DFT results

* KBa2O6I (#225): BEEF-vdW (remark: doubtful) hole mass (harmonic mean over directions) 2.534 m_e